Computed values

With PBEsol on HSE06 geometries, we obtain for the vacancy–magnesium complex (V$_{\mathrm{Zn}}$–Mg$_{\mathrm{Zn}}$) in ZnO (zinc monoxide) (charge -1, spin 1/2, about Cs symmetry, nucleus: Zn with 4 O at 1.96 to 1.99 Å, 3.56 Å from the atom with the most spin, mean of 2 alike) (remark: the isotropic part lacks core polarization) an isotropic hyperfine coupling constant of ⁶⁷Zn of -1.88 MHz and a ⁶⁷Zn anisotropic hyperfine constant b (A∥ = a + 2b) of -0.02 MHz.

Calculations on the vacancy–tungsten complex (V$_{\mathrm{Zn}}$–W$_{\mathrm{In}}$) in InGaZnO$_4$ (indium gallium zinc oxide) in P2/m, no. 10 (Ga and Zn ordered in rows, charge +2, spin 1/2, on the In site with 6 O at a mean 2.19 Å, about C1 symmetry, nucleus: Zn with 4 O at 1.97 to 2.00 Å, 2.0 Å from the atom with the most spin) with DD-PBE0 on HSE06 geometries (remark: not fully relaxed; the isotropic part lacks core polarization) yield an isotropic hyperfine coupling constant of ⁶⁷Zn of -15.7 MHz and a ⁶⁷Zn anisotropic hyperfine constant b (A∥ = a + 2b) of -0.95 MHz.